[PBEsol] BeZn3Te4 (space group I-42m): εs = 10.8
[r2SCAN] tetragonal PdMg5 (space group No. 123): density of electronic states g(E) within roughly 0.2 eV on either side of the Fermi level = 0.309 states/eV per atom, direction-averaged Drude plasma frequency = 6.595 eV, free-carrier plasma energy in the ab plane = 6.493 eV, intraband plasma energy for polarisation parallel to the c axis = 6.795 eV, bulk resistivity × MFP, directional mean = 12.58 10⁻¹⁶ Ω m², ab-plane ρ × λ = 12.62 10⁻¹⁶ Ω m²
[r2SCAN] LaAuOSe (space group P4/nmm): cell volume per atom = 19.9 Å3/atom
[rVV10] monoclinic VMoS4 (space group No. 10): cell volume per atom = 18.0 Å3/atom